DFT results

Crystal, Symmetry, Case, Method, Theoretical electronic band gap [eV], experiment
Se, Cmcm, -, rVV10, 0.90, Se (P3121): band gap 1.79 eV
MgZrN2, R-3m, "+2% biaxial strain in the (0001) plane, other dimensions held", r2SCAN, 1.50, -
Ag2ZnSiTe4, I-42m, -, HSE06, 0.96, -
GaIn4As3P2, R3m, -, PBE0, 1.14, -
CuS2Cl, C2221, -, PBEsol+DMFT, 1.07, -
InAl3P2Sb2, Cm, "+2% biaxial strain in the (001) plane, other dimensions held", GW (G0W0 from r2SCAN), 1.70, -
La2CuNi2, Immm, -, PBEsol, 0.00, -
HfPd5, Cmmm, on the lattice of VPd5, LDA, 0.00, -
BaAl2O4, Ama2, -1% biaxial strain in the (001) plane, PBEsol, 3.94, unstrained BaAl2O4 (P63): band gap 5.8 eV (approximate)
MgZnIn, F-43m, on the lattice of MgAuIn, HSE06, 0.00, -
Ga2AlP2As, I-4m2, -, HSE06, 2.14, -
Ag2SiTe3, Imm2, -, r2SCAN, 0.00, -
PtPd2Li, P4/mmm, -, HSE06, 0.00, -
Sn2Pb3GeTe6, P1, -, evGW0@r2SCAN, 0.49, -
YAgSSe, Cmm2, "+2.25% uniaxial strain along [010], other dimensions held", r2SCANh, 1.90, -
YGaN2, P-4m2, -, PBEsol, 0.39, -